Within r²SCAN with semicore states, an O atom (bonded to 2 In and 1 Ga at 1.85 to 2.24 Å) in a-In–Ga–Zn–O with cation ratio In:Ga:Zn = 10:1:1 (defect-free, quenched sample 5) (remark: such values missed their lab check; a learned potential made the glass) is found to have a ¹⁷O QCC (C_Q) of -2.93 MHz.